First-principles data

Formula	Symmetry	Case	Theory	Result	expt.
Nb2Co3Zn2	R-3m	(0001) surface, 19.0 Å film	BLYP	DOS within ~0.2 eV of E_F 0.526 states/eV per atom; spin polarisation near the Fermi level 15.64 %; highest spin moment of any atom 0.853 Bohr magnetons	-
MnFeSi	P-62m	-	DFT (r2SCAN)	elastic tensor component C13 130.5 GPa; elastic tensor component C33 188.3 GPa; elastic tensor component C44 113.4 GPa; highest spin moment of any atom 3.231 Bohr magnetons; VRH Poisson's ratio 0.276; longitudinal wave speed c_L in a polycrystal 6.609 km/s	-
elemental iodine	C2, #5	-	optPBE-vdW	calculated max. energy gap near E_F 0.932 eV; calculated highest occupied to lowest unoccupied eigenvalue gap 0.932 eV	I (Cmce): band gap = 1.3 eV
Ba3SeTe2	P-3m1, #164	-	r2SCAN0	calculated E_gap 3.21 eV	-
Sc8Rh4Co2NiPd	P2/m, #10	-	BEEF-vdW	DOS within ~0.4 eV of E_F 0.605 states/eV per atom	-
Mn4CuAl5	P4/mmm	neutral Al-on-Mn antisite (site 2 of 2), 40-atom cell	DFT (r2SCAN)	DOS within ~0.4 eV of E_F 0.442 states/eV per atom; spin polarisation near the Fermi level -23.94 %; net spin magnetization integrated over the cell 40.55 Bohr magnetons; highest spin moment of any atom 3.061 Bohr magnetons	-
Nb8CN3	P-3m1	neutral C vacancy, 48-atom cell	DFT (r2SCAN)	average outward displacement of the defect's nearest neighbors 0.030 Å; maximum host-atom displacement Δr_max 0.030 Å	-
FrAgSnF6 (francium silver tin fluoride)	P312, #149	-	PET-MAD-S 1.6+D3(BJ) (machine-learned potential)	formation energy from the elements -2.50 eV/atom	-